Q: What does WC give for WPd₂NiGe₂ (P4̄m2) (at a pressure of 3 GPa)?
A: The density of states within about 0.2 eV of the Fermi energy is 1.007 states/eV per atom.